Calculated properties

Formula, Case, Functional, Remark, Solute-induced increase in specific grain boundary resistance [fΩ m²], Resistance-area product [fΩ m²], Mean electron reflection probability [%], Specific Landauer conductance (per unit area) [×10¹⁵ S/m²]
C54 TiSi2 (113) twin boundary with Ta substituting for Ti, "1.4 solute atoms per nm², with a the shortest axis and c the longest", LAK + Landauer transport, the same calculation in r2SCAN missed its lab check on pure metals' clean boundaries; the solute hardly binds there; the solute's site lies off the boundary plane; may not be converged, 0.080, 1.74, 51.3, 0.2942